SiHI2(ads) on CoSi2(111) (Si-term., 3.6 CO/nm² preadsorbed), 1.12 nm² cell by rev-vdW-DF2 -> shortest Si–Co bond length between adsorbate and surface 2.25 Å, minimum Si-Si bond length between adsorbate and surface 2.75 Å, shortest I–Si bond length between adsorbate and surface 3.02 Å, d_max(I-Si) within the adsorbate 2.60 Å, adsorbate Si–H bond length 1.50 Å
Si3H8 adsorbed on the Cp-precovered, Co/Si-terminated CoSi(100) surface (1.9 Cp/nm²), 1.56 nm² cell by rev-vdW-DF2 (remark: an adsorbate has partly split; an adsorbed state may be short-lived; it may split as it lands) -> shortest Si–Co bond length between adsorbate and surface 2.27 Å, shortest H–Co bond length between adsorbate and surface 1.51 Å, minimum Si-Si bond length between adsorbate and surface 2.43 Å, d_max(Si-H) within the adsorbate 1.86 Å, maximum Si–Si bond distance in the adsorbate 2.69 Å